Calculated properties

Ti2WGe6 (C222), (001) surface, 20.1 Å film by PBEsol → mean distance to the closest neighbouring atom 2.609 angstrom, separation of the film's two opposite outermost atomic planes 18.05 angstrom, separation of the closest pair of atoms 2.561 angstrom
FeCo3 intermetallic (P-6m2), (11-20)-oriented surface, 6.1 Å thin film by PBEsol → mean distance to the closest neighbouring atom 2.372 angstrom, separation of the film's two opposite outermost atomic planes 4.938 angstrom, separation of the closest pair of atoms 2.355 angstrom